DFT results

r2SCAN meta-GGA predicts that N on O's site near the interface of amorphous HfO2 on amorphous In3GaZn2O8 (6.4 Å into the amorphous In3GaZn2O8 from interface 1, at a site bonded to 1 Ga + 2 In + 1 Zn) (remark: one site in one model; a metastable level in HSE06; the glass itself may hold the carrier; the same calculation in HSE06 missed its lab check) has a thermodynamic transition level ε(0/-1) relative to the valence band maximum of amorphous In₃GaZn₂O₈ of 0.92 eV.
HSE06 hybrid DFT gives an O vacancy with added NH near the interface of amorphous Al2O3 on amorphous In3GaZn2O8 (0.4 Å into the amorphous In3GaZn2O8 from interface 1) (remark: one site in one model; a metastable level; the glass itself may hold the carrier; its depth differs with its charge; this method missed its lab check) a thermodynamic transition level ε(+2/+1) relative to the valence band maximum of amorphous In₃GaZn₂O₈ of 2.05 eV.